Formula, Space group, Case, Method, Remark, Result
reaction Mo(C6H6)2* → Mo(cyclo[CCHCHCHCHCH])(C6H6)* + H* on Mo(111), -, -, harmonic transition-state theory on r²SCAN+rVV10//rev-vdW-DF2, "the same calculation in rev-vdW-DF2 missed its lab check on barriers; an adsorbate's ring lies on the surface, and has nearly left its metal", log10 of the backward rate constant in site⁻¹ s⁻¹ at 300 °C and unit coverages -29.0
uncharged 180° domain wall in the SnS-prototype SnGeSe2 monolayer with germanium and selenium above and tin and selenium below, -, "started between two rows, two walls per 6 cells", DFT (LDA), "not checked against measurements; the wall may be at a saddle, and functionals differ widely", domain wall energy (negative if stripe domains are favored) 25.81 meV/Å; polar displacement ratio u_max/u_0 (peak between walls over uniform layer) 0.89
amorphous Ga-Zn oxide (Ga:Zn = 1:1), -, "O atom (bonded to 1 Ga and 3 Zn; 2.62 Å from the defect) at an O vacancy holding one H (charge +1; as H on metal; the missing O was bonded to 1 Ga and 3 Zn; nearest metals Zn at 1.7 Å, Zn at 2.0 Å, Ga at 2.1 Å, Zn at 2.9 Å and Ga at 3.4 Å)", DFT (r2SCAN), "not checked against measurements; a learned potential made the glass; without the cell's charged background, about 0.2 eV higher per unit of positive charge; with the core hole its sign may differ", initial-state chemical shift of the O 1s binding energy from its mean in the defect-free film 0.56 eV; change in the atom's initial-state O 1s binding energy on introducing the defect 0.34 eV
product complex for the gas-phase ligand-exchange reaction Ru(CH3)2Cl2 + Al(CH3)3 → Ru(CH3)3Cl + Al(CH3)2Cl, -, triplet, ωB97X-D3(BJ), -, "entropy difference ΔS vs. free reactants (298 K, 1 bar) -184.4 J/(mol K); r(Cl–Al) for the extra bond linking the two reactants 2.28 Å; MBO(Cl–Al) for the additional bond between reactants 1 and 2 0.63; sum of Hirshfeld charges on the atoms of the first reactant 0.01 e; net spin population on the first reactant fragment 1.93"
a-SiO2 with 4.1 surface OH sites per nm², -, "band of the C-C stretch of CH bonded to two C and Hf (one mode per cell) at the reacting site before the step O-H* + (O)2Hf(C5H5)(NMe2)* → (O)3Hf(C5H5)* + HNMe2 (earlier: HfCp(NMe2)3 binds at O-H and loses NMe2 as HNMe2, then the grafted group loses NMe2 as HNMe2 to another O-H), 1.5 nm² cell", r²SCAN+rVV10, "one small patch, and a learned potential made the glass", d_avg of the bonds involved in the stretching mode 1.416 Å; bond-projected interatomic force constant in Cartesian coordinates 29.0 eV/Å²; contrib. of named motion to band 67 %
gaseous CH2=CF, -, name: 1-fluorovinyl radical, binary-encounter-Bethe (BEB) theory on G0W0 levels//ωB97X-D3(BJ), not checked against measurements, electron kinetic energy at the ionisation cross-section peak (E_peak) 88 eV
(0001) face of beta-Si3N4 bearing 6.0 fluorine atoms and 6.0 NH per square nanometer, -, "etch step (*N)SiF3 + Cl(g) → *N• + SiClF3(g) (Cl• breaking the last Si-N back bond, from the Si side; once the site has reacted with 2 HF), 1.50 nm² cell", rev-vdW-DF2//r²SCAN+rVV10, r2SCAN+rVV10 missed its lab check on barriers; semilocal DFT tends to lower or remove radicals' barriers, activation energy from the adsorbed state 0.57 eV; reverse activation energy from the adsorbed products 0.38 eV
amorphous HfO2 on an amorphous InGaZn4O7 substrate, -, "Al on Zn's site with added H (charge +2; 3.6 Å into the amorphous InGaZn4O7 from the interface; nearest its centre are Al at 1.4 Å, H at 1.4 Å and O at 1.7 Å) in a stack", PBEsol on HSE06 geometries, atoms' shifts narrowly missed their lab check; one small model of the interface, "initial-state Ga 2p BE with the defect minus that without it, for one atom 3.6 Å from the defect center 0.40 eV; initial-state O 1s BE with the defect minus that without it, for one atom 3.7 Å from the defect center 0.42 eV; initial-state Zn 2p BE with the defect minus that without it, for one atom 3.9 Å from the defect center 0.45 eV; initial-state O 1s BE with the defect minus that without it, for one atom 4.2 Å from the defect center 0.60 eV; initial-state Zn 2p BE with the defect minus that without it, for one atom 4.3 Å from the defect center 0.31 eV"
amorphous InGaZnO_x (In/Ga/Zn molar ratio 3/1/1), -, "O atom (bonded to 3 In and 1 Zn; 2.88 Å from the defect) at an O vacancy holding one H (charge -1; as H on metal; the missing O was bonded to 3 In and 1 Ga; nearest metals Ga at 1.6 Å, In at 1.8 Å, In at 2.3 Å, In at 2.7 Å and In at 3.4 Å)", DFT (r2SCAN), "not checked against measurements; a learned potential made the glass; metals trap two of the electrons, and in HSE06 such forms are almost never as stable as charge +1; without the cell's charged background, about 0.2 eV higher per unit of positive charge; with the core hole its sign may differ", initial-state chemical shift of the O 1s binding energy from its mean in the defect-free film -0.06 eV; change in the atom's initial-state O 1s binding energy on introducing the defect -0.26 eV
gas-phase oxidative addition CuCp + SiH2Cl2 → Cu(SiH2Cl)CpCl, -, -, PW6B95-D3(BJ)//ωB97X-D3(BJ), the same calculation in ωB97M-V missed its lab check on activation energies, "enthalpy of activation at 298 K (singlet pathway, from separated reactants) -46.0 kJ mol⁻¹"
non-crystalline In-Ga oxide of metal composition In:Ga = 1:2, -, "Ga atom (neighbours O at 1.82, 1.86, 1.88 and 1.88 Å; nearest metal Ga at 2.98 Å), defect-free, quenched sample 5", DFT (r2SCAN), not checked against measurements; a learned potential made the glass, initial-state chemical shift of the Ga 1s binding energy from its mean in the defect-free film -0.09 eV
single Sn atom adsorbed on W(211), -, -, r²SCAN+rVV10, this method missed its lab check on metal adatoms; the program warned about an electronic state; the slab's magnetism may be an artefact, "adatom adsorption energy E_ads (gas-phase atom as zero, negative if bound) -5.425 eV"
bare rutile GeO2(110), -, "ordered monolayer of the alcohol C4H10O (R-OH → RO* + H*, R = butyl, H* on a surface anion), 3.74 molecules per nm², 2 per cell", BEEF-vdW on rev-vdW-DF2 geometries, "not checked against measurements; sensitive to the slab's thickness; protons moved, so the layer isn't quite the equation's product", grafting energy per molecule from the vapour onto the ungrafted surface (favourable when negative) -1.27 eV
reaction Co(iPr-dad)2(g) + 2 SiH3Cl(g) → CoSi2(s) + 2 iPr-dad(g) + 2 H2(g) + 2 HCl(g), -, "iPr-dad: 1,4-diisopropyl-1,4-diazabutadiene", rev-vdW-DF2, "this method missed its lab check, putting depositions too far uphill", "ZPE-uncorrected reaction energy (electronic energies only) 0.28 eV; Gibbs reaction energy at 200 °C, all gases at 1 bar each -1.79 eV; Gibbs reaction energy at 300 °C, all gases at 1 bar each -2.18 eV; Gibbs reaction energy at 400 °C, all gases at 1 bar each -2.58 eV"
Br-passivated 2×1 Si(100) surface with each dimer atom capped by a single Br, -, "one impact of a neutral 5 eV Cl atom, incident along the normal, aimed at a point 0.1 Å from the highest Si atom, on a line that passes 0.77 Å from Br 2.1 Å above the top and 0.10 Å from Si at the top, slab at 0 K, depths below the host's highest atom, negative above it", r²SCAN molecular dynamics, "one trajectory, not a mean", kinetic energy carried by the projectile 78.4 fs into the trajectory 1.69 eV; kinetic energy carried by the projectile 98.9 fs into the trajectory 1.72 eV; kinetic energy carried by the projectile 119.8 fs into the trajectory 1.64 eV; kinetic energy carried by the projectile 140.8 fs into the trajectory 1.59 eV; kinetic energy carried by the projectile 182.8 fs into the trajectory 1.58 eV; kinetic energy carried by the projectile 203.8 fs into the trajectory 1.57 eV
N-substituted O site at the (101) twin boundary of monoclinic-phase HfO2, -, "substituting for O 0.3 Å from the boundary plane, charge -1, one solute atom per 0.82 nm²", DFT (r2SCAN), not checked against measurements; no finite-size charge correction, energy change on moving the solute from a substitutional site in bulk HfO2 to the segregation site 0.11 eV
Nb_Ti substitutional defect in amorphous TiB2, -, mean over sites, DFT (r2SCAN), not checked against measurements; a learned potential made the glass, substitution energy relative to bulk Nb and bulk Ti 0.56 eV
3C-SiC, "F-43m, #216", "Y at the Si position, neutral, 1 unpaired electron, 1e20 defects/cm³", HSE06 (partly with r²SCAN force constants) + T-matrix and Boltzmann transport, "the same calculation in r2SCAN missed its lab check; leaves out scattering by the defect's spin or reorientation; may not be converged in the phonon mesh; from a small supercell, whose images affect the defect strongly", lattice thermal conductivity κ_L at 300 K in the mass-only approximation for defect scattering 246 W/m-K; lattice thermal conductivity κ_L at 300 K including only the force-constant perturbation of the defect 224 W/m-K
amorphous In-Zn oxide (In:Zn = 2:1), -, "In atom (bonded to 7 O at 2.15 to 2.50 Å), defect-free, quenched sample 4", LAK on r²SCAN geometries, "such values missed their lab check, which had only other elements; a learned potential made the glass", quadrupole coupling constant C_Q of ¹¹⁵In 134 MHz
amorphous Ga-Zn oxide (Ga:Zn = 2:1), -, "Ga atom (bonded to 4 O at 1.79 to 1.86 Å), defect-free, quenched sample 8", LAK on r²SCAN geometries, such values missed their lab check; a learned potential made the glass, C_Q (e²qQ/h) of ⁷¹Ga 15.3 MHz
single Sc-for-Co substitution 3.0 Å under the mixed Co–Si termination of CoSi(100), -, -, rev-vdW-DF2, -, height h of Sc above the top atoms of the bare surface -2.62 Å; shift of Sc from its lattice site 0.45 Å; minimum Sc–Co interatomic distance 2.50 Å; minimum Sc–Si interatomic distance 2.52 Å; partial charge on Sc from Bader analysis 1.30 e; maximum relaxation distance of any host atom 0.75 Å
non-crystalline In-Ga oxide of metal composition In:Ga = 2:1, -, "In atom (with a share of the trapped electrons; neighbours O at 2.22, 2.26, 2.28 and 2.49 Å; nearest metal Ga at 2.80 Å; 2.67 Å from the defect) at interstitial H (charge -1; as a hydroxyl; nearest metals Ga at 2.5 Å, In at 2.7 Å, In at 2.8 Å, In at 3.0 Å and In at 3.1 Å)", HSE06 on r²SCAN geometries, "such values missed their lab check, which had only other elements; a learned potential made the glass; it may ionize in a larger cell; metals trap two of the electrons, and in HSE06 such forms are almost never as stable as charge +1; includes a lasting rearrangement of the glass", quadrupole coupling constant C_Q of ¹¹⁵In 393 MHz; EFG asymmetry parameter η 0.65
H/Si0.5Ge0.5(100)-(2×1) (1 H per dimer atom) + HCl (0.8 nm⁻²), -, "recoil ejection of H from the surface, kick along the outward normal to the H atom, which has 1 H-Ge bond to the surface and lies 0.41 Å below the highest atom, 1.22 nm² cell at 0 K, one trajectory after a recoil of 3.327 eV", r²SCAN molecular dynamics, -, restoring force on H at 2.26 fs 2.68 eV/Å; restoring force on H at 5.26 fs 2.18 eV/Å; restoring force on H at 9.74 fs 0.70 eV/Å; restoring force on H at 16.1 fs 0.28 eV/Å
unfunctionalized RuAl(110), -, "ordered monolayer of the phosphonic acid C6H7O3P (R-PO(OH)2 → RPO3* + H2, R = phenyl), 3.19 molecules per nm², 2 per cell", BEEF-vdW on rev-vdW-DF2 geometries, "not checked against measurements; r2SCAN+rVV10's magnetism here may be an artefact; the molecules pull a cation off the surface, and may etch it", grafting energy per molecule from the vapour onto the ungrafted surface (favourable when negative) -2.41 eV